Cu₂HgSiTe₄(110) with a zirconium silicon selenide (001) overlayer | r2SCAN+rVV10 | shortest distance across 2.35 Å | interface dipole -0.0684 eV